DFT results

Q: What does r2SCAN+rVV10 give for CaTe$_{4}$Y$_{2}$ [R$\bar{3}$m] (element: Te)?
A: The energy of a vacancy of Te in a face is 3.70 eV.

Q: What does r2SCAN+D4 give for Al4SbSiTe3 [C2/m] (element: Te)?
A: The energy of a vacancy of Te in a face is 3.49 eV.

Q: What does r2SCAN+rVV10 give for SrTe$_{6}$ThY$_{2}$ [C2/m] (element: Te)?
A: The energy of a vacancy of Te in a face is 3.81 eV.

Q: What does r2SCAN+D4 give for Th2SiTe2 [P-3m1] (element: Te)?
A: The energy of a vacancy of Te in a face is 2.65 eV.